Simulation summary

cubic Cd4B6O13 (I-43m, No. 217)
functional: r2SCAN+rVV10
density: 5.08 g cm⁻³
decomposition energy (negative if stable): 30 meV atom⁻¹
cohesive energy of the solid: 5.68 eV per atom